DFT results

W3PN2 in R32 by RPA@r²SCAN => heat of formation 0.08 eV atom⁻¹